{"compound": "zinc oxide", "space_group": "I4/mmm, no. 139", "system": "F-on-O substitution, -0.8% (001) epitaxial strain, dopant fraction 1/16", "method": "GGA-PBEsol", "unit-cell edge length a [Å]": 2.998, "unit cell dimension c [Å]": 4.370, "⟨d⟩ from the doped site to its 6 NNs [Å]": 2.236, "relative change in volume per atom [%]": 1.694}
{"compound": "beta-silicon nitride", "system": "In-on-Si substitution, on 1 of 12 sublattice sites", "method": "GGA-PBEsol", "remark": "doubtful: it includes the strain energy of another functional's geometry", "substitution energy E_sub [eV]": 5.92}
{"compound": "CoAl3", "space_group": "Pm-3m", "method": "GGA-PBE", "remark": "doubtful: it includes the strain energy of another functional's geometry", "ΔHf [eV per atom]": -0.21, "experimental value": "CoAl3 (phase not stated): formation enthalpy -36.4 kcal/mol, or -0.395 eV/atom (298 K)"}
{"compound": "InGa2AlSe6", "space_group": "R3, no. 146", "system": "neutral missing Ga atom (site 2 of 2), 30-atom supercell", "method": "GGA-PBEsol", "remark": "doubtful", "density of states within about 0.4 eV of the Fermi energy [states/eV per atom]": 0.411}
{"compound": "NiPt", "system": "thin (100)-oriented layer, thickness ≈ 9 Å, indexed as {111} in the underlying cubic cell, Cu substituted for the outermost Pt", "method": "BLYP", "WF [eV]": 4.33}
{"compound": "HfTa2Nb2C5", "space_group": "Cm, no. 8", "system": "N-on-C substitution (next to 3 Nb and 3 Ta), on 1 of 15 sublattice sites", "method": "r²SCAN", "unit-cell edge length a [Å]": 5.515, "b [Å]": 3.184, "unit cell dimension c [Å]": 13.11, "⟨d⟩ from the doped site to its 6 NNs [Å]": 2.311, "relative change in volume per atom [%]": -0.125}
{"compound": "TaSiC2", "space_group": "P3m1, no. 156", "system": "vanadium-on-Ta substitution (site 2 of 2), with 25% vanadium", "method": "GGA-PBEsol", "unit-cell edge length a [Å]": 3.175, "unit cell dimension c [Å]": 10.78, "⟨d⟩ from the doped site to its 4 NNs [Å]": 1.945, "relative change in volume per atom [%]": -2.979}
{"compound": "β-cristobalite silica", "space_group": "I-42d, no. 122", "system": "(110)-oriented surface, slab thickness = 10.7 Å", "method": "PBE+D4", "electron affinity χ [eV]": 3.92, "experimental value": "SiO2 (phase not stated): electron affinity 0.9 eV"}
{"compound": "In2Ga3AlAs6", "space_group": "Cm", "method": "DFT-LDA", "mean atomic volume [Å3/atom]": 23.9}
{"compound": "TaNbW6Si6Ge2", "space_group": "Fmm2", "method": "GGA-PBE", "mean atomic volume [Å3/atom]": 15.4}
{"compound": "Hf3Ti2Ga3", "space_group": "P6_3/mcm, no. 193", "method": "DFT-LDA", "remark": "doubtful: the average over energy may be far from the value at the Fermi level itself, and can even change the other way", "density of states within about 0.4 eV of the Fermi energy [states/eV per atom]": 0.895}
{"compound": "Ge3Si3N8", "space_group": "Imm2, no. 44", "system": "Al-on-Ge substitution (4-fold site), on 1 of 6 sublattice sites", "method": "r²SCAN", "substitution energy E_sub [eV]": -0.89}
{"compound": "LiO4I", "space_group": "I41/a", "system": "sheet, 2 layers", "method": "HSE06@PBE", "electron affinity χ [eV]": 5.65}
{"compound": "zinc-blende CdSe", "space_group": "F-43m", "system": "(110) surface, 11.0 Å film", "method": "GGA-PBE", "IP [eV]": 5.67, "experimental value": "CdSe (phase not stated): ionisation energy 6.62 eV (single crystal, (110) face, 1x1 surface)"}
{"compound": "Si2CGe", "space_group": "P3m1, no. 156", "system": "(11-20)-oriented surface, slab thickness = 5.1 Å", "method": "GGA-PBE", "WF [eV]": 4.85}
{"compound": "W2Nb2SeS3Te4", "space_group": "P3m1, no. 156", "method": "optB88-vdW", "remark": "doubtful: the average over energy may be far from the value at the Fermi level itself, and can even change the other way", "density of states within about 0.4 eV of the Fermi energy [states/eV per atom]": 0.454}